Computed values

- θ-NTa, r2SCAN-optimized geometry: PBEsol + Boltzmann transport with a constant mean free path (remark: the same calculation in r2SCAN missed its lab check; its Fermi surface is small, so slight doping could change this greatly) ordinary low-field Hall coefficient RH for B ∥ a at 295 K (negative for electrons) 125 ×10⁻¹⁰ m³/C, low-field ordinary Hall coeff. (295 K, B ∥ c, n-type negative) 77.4 ×10⁻¹⁰ m³/C, orientationally averaged weak-field ordinary Hall coefficient at 295 K 109 ×10⁻¹⁰ m³/C
- wurtzite Al0.67Sc0.33N with La on 16.7% of the cation sites, (0001) film at -2% biaxial strain, one quasi-random Al24Sc16La8N48 cell, uniform polarization reversal through the layered hexagonal structure: HSE06 on r2SCAN+rVV10 geometries (remark: not checked against measurements) ferroelectric switching barrier 340.5 meV per formula unit
- the gas-phase dissociative electron attachment e⁻ + Ga(SiCl3)Cl2 → GaCl2 + SiCl3⁻: B2GP-PLYP-D3(BJ)//ωB97X-D3(BJ) (remark: not checked against measurements) thermochemical reaction threshold ΔE(0 K) 0.04 eV
- a-HfO2 slab with 6.7 surface OH per nm², reaction O-H* + MoCl5 → O-MoCl4* + HCl at a full inhibitor layer of (dimethylamino)trimethylsilane (bound by SiMe3(NMe2) + H* → SiC3H9* + C2H7N; 2.5 per nm²), less one molecule per cell,, 10 Pa gas pressure, 1.19 nm² cell: transition-state theory on HSE06-D3(BJ)//r2SCAN+rVV10 (remark: not checked against measurements; from a constrained structure, not a true saddle; one patch of a glass that a learned potential made; the true top may be higher; with estimated vibrations) log10 of the net rate per site in s⁻¹ at 250 °C, for this reaction in the absence of competing ones -7.9, log10 of the net rate per site in s⁻¹ at 400 °C, for this reaction in the absence of competing ones -3.2, log10 of the net rate per site in s⁻¹ at 550 °C, for this reaction in the absence of competing ones -0.3